First-principles data

the reaction Zr(N(CH3)2)3(Cp)* + H* → Zr(N(CH3)2)3* + CpH* on Si-terminated ZrSi2(021) (axes c < a < b) was studied in rev-vdW-DF2 (remark: this method puts whole depositions too far uphill), where its reaction energy (each species adsorbed separately) equals -0.59 eV.

rutile-structured TiO$_2$ with 1 erbium substituted for titanium and 1 interstitially incorporated hydrogen per 16 formula units (energetically most favorable arrangement found, stress-free (P1), referred to the ideal rutile cell with a ≤ b) was studied in LDA (remark: the same calculation in r2SCAN+rVV10 missed its lab check; the rutile cell can't hold a distortion that may lower it; the cell is polar, so this may be a frozen ferroelectric's response; undoped rutile TiO2 comes out much too soft), where its soft-mode frequency along a equals 153 cm-1, its soft-mode frequency along b equals 61 cm-1, its soft-mode frequency along c equals 66 cm-1, its soft-mode share of the ionic permittivity along a equals 0.35, its soft-mode share of the ionic permittivity along b equals 0.18 and its soft-mode share of the ionic permittivity along c equals 0.16.

the reaction MoCp2Cl2* → Mo(cyclo[CCHCHCHCH])CpCl2* + H* on Mo(110) precovered with 5.7 CH3 per nm² (1.75 nm² cell) was studied in harmonic transition-state theory on RPBE//rev-vdW-DF2 (remark: an adsorbed state may be short-lived; may be too fast, as any rise to the separated fragments isn't counted; the reactant is unbound in this method, so this means little), where its log10 of the forward rate constant in s⁻¹ (200 °C) equals 11.3, its log10 of the forward rate constant in s⁻¹ (300 °C) equals 11.6 and its log10 of the forward rate constant in s⁻¹ (400 °C) equals 11.9.

A C atom (in C10H31N5Ta, which has no bond to the surface; bonded to 3 H and N; one of 10 alike) of reacted Ta(NMe2)5 (turned into C10H31N5Ta (with H from the slab, with no bond to the surface)) on β-Si3N4(0001) with 6.0 OH and 6.0 NH per nm² (coverage 0.67 per nm²) was studied in HSE06 ΔSCF on r2SCAN+rVV10 geometries (remark: its lab check passed, but had no case like this; the surface is metastable, as it has a lower form; other products may be lower), where its core-level C 1s binding energy (from the vacuum level of the adsorbate-free surface, calibrated to one measured line) equals 291.92 eV.

wet-etch cleavage of the Si–As linkage in SiF$_3$–AsH$_2$ by HF$_2$⁻ in aqueous solution, a cluster model for arsenic-doped silicon (3 extra explicit H2O, [etchant] = 1 M, associative pathway) was studied in B3LYP-D4/C-PCM (remark: this method missed its lab check; rough, as its top isn't a saddle), where its Gibbs energy rise at 25 °C (between the two points that set ωB97M-V's barrier) equals 33.4 kJ/mol.

Within PBEsol, the band of the C-C stretch of CH2 bonded to C and Si (mixed with the rock of CH3 bonded to C; wag of CH2 bonded to C and Si; the higher in wavenumber of 2 such; one mode per cell) at the reacting site after the step O-H* + Si(nPr)Cl3 → O-Si(nPr)Cl2* + HCl on hydroxylated m-HfO$_2$($\bar{1}$11) surface (OH coverage: 2.3 nm⁻² terminal, 2.3 nm⁻² bridging) (1.3 nm² supercell) (remark: such values missed their lab check in r2SCAN+rVV10; the product may have lower forms) is found to have a harmonic wavenumber of 1061 cm-1.

Within LAK on r2SCAN geometries, an H atom (neighbours Zn at 1.61 Å (which has 3 O), Ga at 1.72 Å (4 O); nearest O at 2.46 and 2.59 Å) at interstitial H (charge -1; as H on metal; nearest metals Zn at 1.6 Å, Ga at 1.7 Å, Ga at 3.1 Å, Zn at 3.2 Å and Zn at 3.4 Å) in amorphous Ga-Zn mixed oxide with a molar Ga-to-Zn ratio of 1:5 (remark: such values missed their lab check, which had only other elements; a learned potential made the glass; usually not the lowest form at this charge) is found to have a quadrupole coupling C_Q of ²H of 0.082 MHz and a field-gradient asymmetry η of 0.26.

A Zn atom (bonded to 4 O; 3.74 Å from the defect) at an O vacancy holding one H (charge +1; as H on metal; the missing O was bonded to 1 Ga and 2 Zn; nearest metals Zn at 1.6 Å, Zn at 1.9 Å, Ga at 2.8 Å, Ga at 3.2 Å and Ga at 3.4 Å) in amorphous Ga-Zn oxide (Ga:Zn = 1:1) was studied in r2SCAN (remark: not checked against measurements; a learned potential made the glass; includes a lasting rearrangement of the glass; without the cell's charged background, about 0.2 eV higher per unit of positive charge; with the core hole its sign may differ), where its initial-state Zn 1s binding-energy shift (relative to its element's mean in the defect-free film) equals 0.26 eV and its initial-state Zn 1s binding-energy shift (relative to the same atom without the defect) equals 0.15 eV.

The (C$_\text{N}$ + C$_\text{N}$) complex in wurtzite aluminum nitride (charge +1, spin 1/2, about Cs symmetry, nucleus: Al with 3 N at 1.89 Å and 2 C at 1.94 to 2.30 Å, 1.94 Å from the atom with the most spin) was studied in DD-PBE0 on HSE06 geometries (remark: this charge is never the stable one; the isotropic part lacks core polarization), where its isotropic ²⁷Al hyperfine coupling a equals -8.88 MHz and its axial ²⁷Al hyperfine coupling b (A∥ = a + 2b) equals -0.60 MHz.

the reaction HCOOH* → HCO* + OH* on Ir(111) precovered with 1.9 (EtCp) per nm² (1.61 nm² cell) was studied in harmonic transition-state theory on optB88-vdW//rev-vdW-DF2 (remark: the same calculation in rev-vdW-DF2 missed its lab check on clean surfaces' barriers; any barrier to entering the layer is left out), where its log10 of the reaction probability per collision from the gas (300 °C, if the layer doesn't block it) equals -2.0.

Within HSE06 on r2SCAN geometries, an O atom (bonded to 3 Ga at 1.83 to 1.93 Å) in amorphous Ga-Zn mixed oxide with a molar Ga-to-Zn ratio of 5:1 (quenched structure 3, no defects) (remark: such values missed their lab check; a learned potential made the glass) is found to have a quadrupole coupling C_Q of ¹⁷O of 5.92 MHz.

The (Sn$_\text{Ga}$ + V$_\text{Ga}$) complex in zinc-blende gallium arsenide (F$\bar{4}$3m) (charge 0, spin 1, about Cs symmetry, nucleus: Ga with 4 As at 2.44 to 2.47 Å, 4.58 Å from the atom with the most spin, mean of 2 alike) was studied in DD-PBE0 on HSE06 geometries (remark: probably depends on the cell's size), where its net spin on the atom (in its Voronoi cell) equals 0.009 electrons.

An O atom (bonded to 1 In and 3 Zn; 2.91 Å from the defect) (the lower in coupling of 2 such) at an O vacancy holding two H (charge 0; as two H on metals; the missing O was bonded to 4 Zn; nearest metals Zn at 1.7 Å, Zn at 2.0 Å, Zn at 2.5 Å, Zn at 3.1 Å and Zn at 3.4 Å) in amorphous In-Zn oxide (In:Zn = 1:3) was studied in r2SCAN (remark: such values missed their lab check; a learned potential made the glass; includes a lasting rearrangement of the glass), where its quadrupole coupling C_Q of ¹⁷O equals 1.12 MHz and its field-gradient asymmetry η equals 0.48.

Within rev-vdW-DF2, CN adsorbed on Al/Cu-terminated θ-CuAl2(101) is found to have a net Bader charge on the adsorbate of -0.89 e, a work function change on adsorption (one adsorbate per 1.41 nm²) of 0.13 eV and a highest harmonic wavenumber of the adsorbate of 1935 cm-1.

The F_Co–O_i pair (with F off-center) in cubic Co (cobalt) (Fm$\bar{3}$m) (108-site cell, pair separation 2.43 Å, no common host neighbours, F with 4 and O with 5 Co neighbours) was studied in PBEsol on rescaled r2SCAN geometries (remark: not checked against measurements; may include binding to the vacancy beside F; the interaction reaches far, so further shells and periodic images may matter), where its binding energy (positive if they attract) equals 1.159 eV.

(La, P)-codoped t-HfO$_2$ (P42/nmc) with dopants on 3.12% and 3.12% of cation sites, respectively (zero pressure, one Hf$_{30}$LaPO$_{64}$ SQS) was studied in PBEsol (remark: the same calculation in r2SCAN+rVV10 missed its lab check; the tetragonal cell is distorted, and is tetragonal only on average; linear only in small fields), where its mean static permittivity (at fixed strain) equals 40.5, its lowest principal static permittivity (at fixed strain) equals 23.0, its middle principal static permittivity (at fixed strain) equals 47.9 and its highest principal static permittivity (at fixed strain) equals 50.6.

Sn on In's site next to a vacancy of Zn in InGaZnO4 (P2/m) (with its cations ordered, on the In site with 6 O neighbours at a mean 2.19 Å, net spin 1 μB at charge 0 and 0 μB at charge -1) was studied in HSE06 (remark: one charge is never the lowest (negative U); such values missed their lab check), where its emission width at 0 K (electron capture at charge 0) equals 0.49 eV.

a single In adatom on the Cu(100) surface was studied in r2SCAN+rVV10, where its energy change on exchange with a surface atom equals 0.427 eV.

Within optB86b-vdW on r2SCAN geometries, platinum diffusion by exchange with a vacancy in tetragonal Al$_3$Ru$_2$ (I4/mmm) (from Pt_Al plus V_Al, ground-state pair has Pt moved to the Ru sublattice, rich-limit chemical potentials from the elements or vanishing vacancy formation energy, competing compounds neglected) (remark: the same calculation in r2SCAN missed its lab check; an upper bound; diffusion in real samples may be far faster) is found to have an activation energy of diffusion with equilibrium vacancies (Ru-rich) of 2.54 eV and an activation energy of diffusion with equilibrium vacancies (Al-rich) of 3.66 eV.

The (V$_\text{O}$ + H$_\text{i}$) complex in tetragonal ZrSiO$_4$ (zirconium silicate) (I4$_1$/amd) (charge -2, spin 1/2, about C1 symmetry, nucleus: Si with 3 O at 1.70 to 1.72 Å, 2.75 Å from the atom with the most spin) was studied in r2SCAN on HSE06 geometries (remark: the isotropic part lacks core polarization), where its isotropic ²⁹Si hyperfine coupling a equals 56.8 MHz and its axial ²⁹Si hyperfine coupling b (A∥ = a + 2b) equals -5.28 MHz.

a 5-atom rhenium nucleus on the clean TiC(100) surface (most stable isomer lying flat on the surface) was studied in r2SCAN+rVV10, where its shortest Re-Re distance within the cluster equals 2.37 Å, its shortest distance to a surface C atom equals 1.90 Å, its net Bader charge on the cluster equals 0.41 e, its net Hirshfeld spin moment on the cluster equals 1.5 μB and its adhesion energy against the free cluster frozen in this shape (positive if bound) equals 15.96 eV.

amorphous Ti72W18N10 (melt-quenched) was studied in r2SCAN on PBEsol geometries (remark: a learned potential made the glass), where its density of states at the Fermi level equals 0.97 states/(eV atom).

The (O$_\text{C}$ + Si$_\text{C}$) complex in 4H-silicon carbide (ground-state configuration in each charge state) was studied in r2SCAN (remark: not checked against measurements), where its relaxation volume (charge 0) equals 17.3 Å³, its slope of the formation energy with tensile biaxial strain in the (001) plane (charge 0) equals -396 meV/%, its slope of the formation energy with tensile strain under uniaxial stress along [100] (charge 0, minimum over orientations) equals -245 meV/% and its slope of the formation energy with tensile strain under uniaxial stress along [100] (charge 0, maximum over orientations) equals 4 meV/%.

The reaction O-GaEt2* + H2O2 → O-GaEt(OEt)* + H2O (oxidant's insertion; following O-H* + GaEt3 → O-GaEt2* + C2H6; the grafted Ga is bonded to one O and one OH of the surface) on OH-terminated α-cristobalite SiO$_2$(101) with 4.9 OH nm⁻² as single silanols (1.63 nm² surface cell) was studied in HSE06-D3(BJ)//r2SCAN+rVV10 with a ωB97M-V cluster correction (remark: not checked against measurements; a higher saddle may lie on the way; the saddle covers only a later part of the step; the saddle covers only part of the step), where its reverse barrier (from the adsorbed products) equals 0.18 eV.